Computed values

crystal & case & method & remark & result \\
\hline
Cu-site Ge at the symmetric tilt grain boundary with (112) boundary plane and [11̄0] tilt axis in θ-CuAl₂ & 0.83 nm² per solute atom & DFT-PBEsol & not checked against measurements; a lower, rearranged form isn't counted; the fracture surfaces are metastable & solute-induced change in the work of separation per solute atom in the Rice-Wang model, lowest-energy site on either fracture surface (negative = embrittling) -1.10 eV \\
B interstitial at the coincidence interface between tetragonal WSi₂(110) and Ta-terminated TaN(0001) (WC structure) & solute coverage 1 atom per 0.71 nm², 4:9 coincidence cell, 0.2° rotation, TaN strained 3.1% and 2.3% & DFT-PBEsol & the same calculation in r2SCAN missed its lab check; an idealized interface, with no sites tried inside the TaN; the conductor would break within itself first & change in Griffith work of interfacial separation per solute atom (Rice-Wang, negative if embrittling), solute on the TaN fracture surface -0.34 eV \\
Ni at the Σ3 (112)[1-10] symmetric tilt grain boundary in fcc Rh & one solute atom per 0.71 nm² & DFT-PBEsol & only its sign in r2SCAN was checked against measurements & ΔW_sep per solute atom (Rice-Wang), as-cleaved solute site, negative for embrittlement 0.03 eV \\
Zr at the coincidence interface of Mo(110) with β-Si3N4(0001) & one solute atom per 1.05 nm², matched at 15:2 surface cells, rotated by 19.5°, Si3N4 strained by 3.6% and 1.5% & DFT (r2SCAN) & this method missed its lab check; an idealized interface, with no sites tried inside the Si3N4; the fracture surfaces are metastable; the parted face has a broken bond, near which the guest sits; includes a transfer of charge that parted faces wouldn't have & change in Griffith work of interfacial separation per solute atom (Rice-Wang, negative if embrittling), solute on the Si₃N₄ fracture surface -1.87 eV; change in Griffith work of interfacial separation due to the solute, per unit area, solute on the Si₃N₄ free surface after cleavage -0.28 J/m² \\